First-principles data

Crystal  Space group  Functional  Remark  Result
GaAlP2  P-4m2  r2SCAN+rVV10  -  mass per unit volume 3.25 g cm⁻³; decomposition energy ΔEd (compound minus competing phases) 4 meV per atom; cohesive energy per atom 4.09 eV per atom
R32 Ni3S2(21-31) on Cmc21 Si2N2O(110)  -  r2SCAN+rVV10 with HSE06 band edges  this method failed a lab check: a barrier's change between two metals on one substrate  φBn 4.54 eV; φBp 2.11 eV
AuLu on amorphous SiO2  -  r2SCAN  a learned potential made the glass  effective work function (EWF) 3.63 eV; Φm,vac (separated metal slab) 3.29 eV; work of separation W_sep without relaxation 1.97 J m⁻²
Pm-3m FeNi3(111) on P63/mmc Hf2S(0001)  -  r2SCAN+rVV10  -  interfacial work of separation 4.64 J m⁻²; d_min (film–substrate) 2.42 Å; contact potential difference (CPD) 0.524 eV
δ-ZnCl2 (100)/zircon-type GdVO4 (100) heterojunction  -  r2SCAN+rVV10 with HSE06 band edges  4f levels left out  band offset VBM(ZnCl2) − VBM(GdVO4) 0.279 eV; band offset CBM(ZnCl2) − CBM(GdVO4) 1.39 eV
hexagonal WC (10-10) on top of tetragonal MoSi2 (001)  -  r2SCAN+rVV10  -  interfacial work of separation 3.49 J m⁻²; d_min (film–substrate) 1.82 Å; contact potential difference (CPD) 0.880 eV
film of LaSi2 on BP (110)  -  r2SCAN with HSE06 band edges  this method failed a lab check: a barrier's change between two contacts on one III–V crystal; this method failed a lab check: a barrier's change between two nitrides or other such compounds on Si or Ge  φBn 1.46 eV; φBp 0.489 eV
fcc Cu (100) on top of sillenite Bi12GeO20 (100), fit 2  -  r2SCAN+rVV10  this method failed a lab check: work of separation  interfacial work of separation 1.05 J m⁻²